Computed values

## ordered Ga₀.₇₅Al₀.₂₅P (space group P4̄3m), substitutional lanthanum impurity at the gallium site, ordered phase of the alloy
r²SCAN results
Bader charge of the La atom (defect charge +1): 1.70 e
Bader charge of the La atom (defect charge 0): 1.69 e

## LaF₃(0001) facet, top La atom (originally bonded to 9 F) carrying 3 tfac (the surface has 3 F fewer; tfac = trifluoroacetylacetonate), periodic surface cell, 1.33 nm² in area
r²SCAN+rVV10 results
remark: a state may be metastable
Bader charge of the La atom: 2.40 e
total Bader charge of the ligands: -2.35 e
outward displacement of the La atom: 0.13 Å
length of the La atom's shortest bond to the surface: 2.41 Å
number of the La atom's remaining bonds to the surface: 7